{"compound": "Si(111), with one H on each top Si atom, then modified (added HCl: 3.5 per nm²)", "system": "recoil ejection of SiCl3 from the surface, kick along the outward normal to the group SiCl3 as a whole, which has 1 Si-Si bond to the surface and whose Si lies 1.10 Å below the highest atom, 1.15 nm² cell at 0 K", "method": "r²SCAN+rVV10 on r²SCAN geometries", "remark": "the same calculation in r2SCAN missed its lab check on differences between elements' cohesive energies", "energy cost of removing a neutral SiCl₃ group with both fragment and surface held rigid [eV]": 3.15}
{"compound": "corundum (alumina)", "system": "magnesium substitutional on aluminum adjacent to an oxygen vacancy defect, charge 0, spin 1/2, about C1 symmetry, nucleus: Al with 5 O at 1.84 to 1.96 Å, with the most spin", "method": "DD-PBE0 on HSE06 geometries", "remark": "the isotropic part lacks core polarization", "isotropic component of the aluminum-27 hyperfine interaction [MHz]": 195, "axial part b of the aluminum-27 hyperfine interaction (A∥ = A_iso + 2b) [MHz]": 16.3}
{"compound": "gas-phase ion-pair formation e⁻ + TiCpF2 → TiCpF⁺ + F⁻ + e⁻", "method": "B2GP-PLYP-D3(BJ)//ωB97X-D3(BJ)", "remark": "not checked against measurements", "thermochemical onset at 0 K [eV]": 9.20}
{"compound": "α-quartz silica", "system": "lithium at an interstitial site, charge 0, spin 1/2, about C1 symmetry, nucleus: O with 2 Si at 1.62 to 1.71 Å, 1.71 Å from the atom with the most spin", "method": "DD-PBE0 on HSE06 geometries", "remark": "this charge is never the stable one; its structure isn't quite that of the measured centre", "a_iso(¹⁷O) [MHz]": -118, "oxygen-17 anisotropic hyperfine constant b, defined by A∥ = a + 2b [MHz]": -23.3, "¹⁷O quadrupole coupling constant [MHz]": -4.06, "net spin within the atom's Voronoi cell [electrons]": 0.146}
{"compound": "AlCl₂I(ads) on NiAl(110) with Al/Ni termination", "method": "r²SCAN+rVV10//rev-vdW-DF2", "remark": "the same calculation in rev-vdW-DF2 missed its lab check on binding energies; a pose with a barely broken bond is lower; some starts fell apart, so it may be short-lived", "Gibbs adsorption energy within the harmonic approximation at 200 °C and 10 Pa [eV]": -0.68, "Gibbs adsorption energy within the harmonic approximation at 300 °C and 10 Pa [eV]": -0.43, "Gibbs adsorption energy within the harmonic approximation at 400 °C and 10 Pa [eV]": -0.17}
{"compound": "amorphous In-Zn-O with In:Zn = 1:3", "system": "H atom (neighbours Zn at 1.66 Å (which has 3 O), Zn at 1.74 Å (4 O); nearest O at 2.53 and 2.70 Å) at interstitial H (charge -1; as H on metal; nearest metals Zn at 1.7 Å, Zn at 1.7 Å, Zn at 2.9 Å, In at 2.9 Å and Zn at 3.1 Å)", "method": "r2SCAN", "remark": "such values missed their lab check, which had only other elements; a learned potential made the glass; usually not the lowest form at this charge", "²H quadrupole coupling constant C_Q [MHz]": -0.040, "quadrupolar asymmetry parameter ηQ": 0.86}
{"compound": "wurtzite GaN alloyed with Sc at 25% of cation sites, with Sc filling contiguous (0001) planes in turn", "system": "free of stress, Ga₃₆Sc₁₂N₄₈ per cell, coherent 180° polarization switching through the hexagonal layered form", "method": "PBEsol", "half of the polarisation reversal 2P_s along the c-axis [μC/cm²]": 123.7}
{"compound": "amorphous HfO2 with 6.7 OH per nm²", "system": "F atom (bonded to Cl; one of 2 alike) of intact adsorbed ClF3, coverage 0.84 per nm²", "method": "r²SCAN ΔSCF on r²SCAN+rVV10 geometries", "remark": "not checked against measurements; one small patch, and a learned potential made the glass; at best metastable, as a reacted form is lower; less sure, as electrons probably drifted into a level that the hole pulls down", "F 1s BE relative to that of F bound to Cl in ClF₃ vapor (1.61 Å from the adjacent heavy atom) [eV]": -6.21, "final-state (screening) part of the F 1s shift (relative to F bonded to Cl in gaseous ClF3, 1.61 Å from its heavy neighbour) [eV]": -2.56}
{"compound": "bare Cu(111)", "system": "reaction HfCpCl3 → HfCl3* + C5H5* (HfCpCl3 = trichloro(cyclopentadienyl)hafnium), 0.88 nm² cell", "method": "r²SCAN+rVV10", "remark": "this method missed its lab check on barriers", "Ea from the adsorbed state [eV]": 1.02, "apparent barrier (transition state vs. separated reactants) [eV]": -0.15}
{"compound": "the reaction Mo(PF3)6(g) + 6 H2(g) → Mo(s) + 4 PF3(g) + 2 PH3(g) + 6 HF(g)", "method": "optB88-vdW//rev-vdW-DF2", "remark": "this method missed its lab check, putting depositions too far uphill", "electronic energy of reaction [eV]": 6.24, "reaction free energy at 200 °C with each gas at 1 bar [eV]": 1.84, "reaction free energy at 300 °C with each gas at 1 bar [eV]": 0.91, "reaction free energy at 400 °C with each gas at 1 bar [eV]": 0.00}
{"compound": "H_i near the HfO₂/SiO₂/Si₀.₅Ge₀.₅(001) interface (Si₀.₅Ge₀.₅ strained to Si)", "system": "0.3 Å into the Si0.5Ge0.5 from interface 1, the upper (001) face of Si0.5Ge0.5 against SiO2, bonded to 1 Ge + 1 Si at charge +1, bonded to 1 Si at charge -1", "method": "r2SCAN", "remark": "one site in one model; the same calculation in HSE06 missed its lab check", "ε(+1/-1) − E_VBM, Si₀.₅Ge₀.₅ [eV]": 0.10}
{"compound": "gaseous Sn(OtBu)4", "system": "name: tetrakis(tert-butoxo)tin", "method": "ωB97M-V without VV10//ωB97X-D3(BJ)", "molecular dipole moment [D]": 0.01}
{"compound": "gaseous TaOI", "system": "name: iodooxotantalum", "method": "ωB97M-V//ωB97X-D3(BJ)", "remark": "a ground state's spin is unsure", "tantalum 5d content of the orbital vacated by vertical electron removal [%]": 83, "iodine 5p content of the orbital vacated by vertical electron removal [%]": 10, "proportion of the orbital losing an electron on vertical ionization that is not described by the free atoms' occupied shells [%]": 6, "RMS radius of the orbital vacated by vertical ionization [Å]": 1.5}
{"compound": "amorphous Si₃N₄ with surface densities of 4.3 NH₂ and 4.3 NH per nm²", "system": "reaction N-[C3H7Cl2Si]* + Ru(EtCp)2 → N-Ru(EtCp)* + [C3H7Cl2Si]EtCp (Ru(EtCp)2 = bis(ethylcyclopentadienyl)ruthenium) at a full inhibitor layer of trichloro(propyl)silane (bound by Si(nPr)Cl3 + H* → SiC3H7Cl2* + HCl; 2.6 per nm²), less one molecule per cell,, at a gas pressure of 10 Pa, in a 1.16 nm² simulation cell", "method": "transition-state theory on optB88-vdW//r²SCAN+rVV10", "remark": "not checked against measurements; a spectator ligand has slipped on or left its metal; from a constrained structure, not a true saddle; its edge-sharing tetrahedra may be unusually reactive; one patch of a glass that a learned potential made; the slab has a lower form; with estimated vibrations", "log k (base 10, k in s⁻¹) for the surface reaction from the adsorbed state at 250 °C": -21.3}
{"compound": "free pair of neutral strontium and hafnium atoms", "system": "lowest state found, E(AB) − E(A) − E(B)", "method": "scalar-relativistic PBE0", "remark": "not checked against measurements; lacks spin-orbit coupling, which matters here", "interatomic potential at 1.1 Å [eV]": 144.5, "interatomic potential at 1.2 Å [eV]": 95.66, "interatomic potential at 1.3 Å [eV]": 63.55, "interatomic potential at 1.4 Å [eV]": 42.65, "interatomic potential at 1.5 Å [eV]": 28.81, "interatomic potential at 1.6 Å [eV]": 19.53}
{"compound": "(La, Li) co-doped SrTiO₃ perovskite (1 La and 1 Li on Sr sites per 8 f.u.)", "system": "lowest arrangement found, stress-free, space group Amm2, pseudocubic axes a ≤ b ≤ c, single domain at 0 K and fixed strain", "method": "PBEsol", "remark": "the same calculation in r2SCAN+rVV10 missed its lab check; the cell is polar, so this may be a frozen ferroelectric's response; omits the quantum motion that keeps real SrTiO3 non-polar", "average static permittivity ⟨εs⟩": 101, "static dielectric constant along a": 170, "static dielectric constant along b": 66.6, "static dielectric constant along c": 66.6}
{"compound": "Ca/Ti co-substituted wurtzite AlN with cation-site fractions of 25% Ca and 25% Ti", "system": "zero pressure, one Al₂₄Ca₁₂Ti₁₂N₄₈ SQS", "method": "r²SCAN+rVV10", "mean Z* of N normal to the c axis [e]": -2.79, "mean c-axis Born effective charge of N [e]": -2.86}
{"compound": "Co (cobalt)", "space_group": "P6₃/mmc", "system": "brittle cleavage along a (0001) sheet of P solutes occupying Co lattice sites, P coverage 4.78 atoms nm⁻² or 1 per 4 primitive 1×1 cells, no net cell charge, cleavage through a 1.98 Å interlayer gap, P on the relaxed free surface after separation", "method": "PBEsol", "Bader charge on P [e]": -0.46, "shortest phosphorus-cobalt distance [Å]": 2.368, "height h_P above the highest host surface atom [Å]": -0.05, "magnetic moment on the P atom [μ_B]": 0.02}
{"compound": "a-InGaZnO (In:Ga:Zn = 4:1:1)", "system": "O atom (bonded to 2 In and 1 Ga; 2.81 Å from the defect) at an O vacancy (charge 0; the missing O was bonded to 2 In and 2 Ga; nearest metals Ga at 1.5 Å, Ga at 1.7 Å, In at 2.3 Å, In at 2.4 Å and Ga at 3.4 Å)", "method": "r2SCAN", "remark": "not checked against measurements; a learned potential made the glass; the structure isn't a minimum in HSE06; with the core hole its sign may differ", "initial-state O 1s core-level shift (CLS) from the mean O binding energy in the defect-free film [eV]": 0.24, "initial-state contribution to the O 1s binding energy shift, referenced to the same atom with no defect present [eV]": -0.02}
{"compound": "T-phase (P42/nmc) Hf₀.₅Zr₀.₅O₂ (100) film with 8 layers of metal ions and vacuum on both sides", "system": "indexed on a 3.6 × 3.6 × 5.2 Å cell, Hf and Zr in alternate planes, in-plane lattice relaxed, with areas as cut, bare", "method": "LDA on r²SCAN+rVV10 geometries", "remark": "not checked against measurements", "energy of the uncleaved crystal above the bulk monoclinic phase (space group P21/c) [meV per cation]": 84.5}
{"compound": "ε-AuSn₂", "system": "r2SCAN-relaxed structure, a < b < c", "method": "HSE06", "ballistic-limit conductance per cross-sectional area, current crossing the (111) plane [×10¹⁵ S/m²]": 0.292}
{"compound": "gas-phase dissociative electron attachment e⁻ + BF3(OMe2) → BF3⁻ + Me2O", "method": "PBE0-D3(BJ)//ωB97X-D3(BJ)", "remark": "not checked against measurements", "thermochemical onset at 0 K [eV]": 0.98}
{"compound": "gas-phase addition of HI to MoOF₄ to form Mo(OH)F₄I", "method": "CCSD(T)//ωB97X-D3(BJ)", "remark": "not checked against measurements; its basis overbinds saddles with such heavy atoms, so the barrier is probably too low", "singlet TS enthalpy relative to isolated reactants (T = 298 K) [kJ mol⁻¹]": 121.9}
{"compound": "HfO2/SiO2 on Si(001) (model 2)", "system": "O atom (bonded to 2 Si at 1.61 to 1.72 Å with an angle of 159°; 1.7 Å from the defect's centre; 0.1 Å into the amorphous SiO2 from the Si/SiO2 interface at the channel's upper face) at a Si dangling bond (backed by two Si and one O) (charge -1; 0.2 Å into the Si from the Si/SiO2 interface at the channel's upper face) in a stack", "method": "HSE06 ΔSCF", "remark": "atoms' shifts narrowly missed their lab check; one small model of the interface", "O 1s CLS vs. the average BE in the interior of the defect-free a-SiO₂ layer atop the channel [eV]": -2.29}